Na2TiTeO6 in R3
functional: r²SCAN
net magnetic moment: 0.00 μB per atom

Cs2SnP2 in Ibam
functional: HSE
net magnetic moment: 0.00 μB per atom

Ca3CuAg in P2_1/m
functional: r²SCAN
net magnetic moment: 0.00 μB per atom

InGe6Te8 in R-3
functional: r2SCAN+rVV10
net magnetic moment: 0.00 μB per atom

Mg3IrO6 in R-3
functional: r2SCANh
net magnetic moment: 0.00 μB per atom

Co5Al in P-62m
functional: r²SCAN
net magnetic moment: 1.41 μB per atom

MgC2 in P42/mnm
functional: r2SCAN+rVV10
net magnetic moment: 0.00 μB per atom

CsNi2Se2 in I4/mmm
functional: r2SCAN+rVV10
remark: the magnetic order is undecided
net magnetic moment: 0.48 μB per atom